Compound, System, Theory, Remark, Result
(0001) surface of β-Si₃N₄ bearing 6.0 NH₂ and 6.0 NH per square nanometer, "band of the umbrella of CH3 bonded to C (one mode per cell) at the reacting site after the step N-H* + Si(nPr)Cl3 → N-Si(nPr)Cl2* + HCl, cell area 1.5 nm²", rev-vdW-DF2, such values missed their lab check in r2SCAN+rVV10; the product may have lower forms, harmonic vibrational frequency 1354 1/cm
"native oxide of molybdenum, modeled as amorphous MoO₃ with 4.1 OH per nm²", "reaction O-H* + RuO4 → O* and (RuO4·H)*, 1.46 nm² supercell", r²SCAN+rVV10, one patch of a glass that a learned potential made, bond distance of the new H-O bond in the final state 0.98 Å